{"compound": "6H-SiC", "space_group": "P63mc", "system": "+0.5% uniaxial strain along [11-20]", "method": "GLLB-SC", "remark": "doubtful: the k-points may have missed a band edge, or a crossing of bands", "electron effective mass [mₑ]": 0.60, "lab value": "unstrained SiC (6H, P63mc): electron mass = 0.69 m_e"}
{"compound": "ZrO2", "space_group": "P42/nmc", "system": "-4.5% biaxial strain in the (100) plane", "method": "GGA-PBE", "electron effective mass [mₑ]": 0.77}
{"compound": "Tl12NFBr8", "space_group": "P4/m", "system": "+4.5% shear strain between [001] and [100]", "method": "GGA-PBE", "electron effective mass [mₑ]": 0.37}
{"compound": "Pb4GeSeTe4", "space_group": "R3m, #160", "system": "+1.6% biaxial strain parallel to (0001)", "method": "GGA-PBE", "remark": "doubtful: the gap is so narrow that the bands may be inverted", "electron effective mass [mₑ]": 0.47}
{"compound": "YSc3InN5", "space_group": "Cm", "system": "+1% biaxial strain in the (010) plane", "method": "GGA-PBEsol", "electron effective mass [mₑ]": 0.36}
{"compound": "NaNbSe2", "space_group": "P63/mmc", "system": "+2.4% biaxial strain in the (0001) plane, other dimensions held", "method": "GGA-PBEsol", "electron effective mass [mₑ]": 0.56}
{"compound": "HfSi4C5", "space_group": "R3m, #160", "method": "GFN1-xTB (tight binding)", "electron effective mass [mₑ]": 4.02}
{"compound": "Sn2O3", "space_group": "P21/c", "method": "LAK", "electron effective mass [mₑ]": 0.87}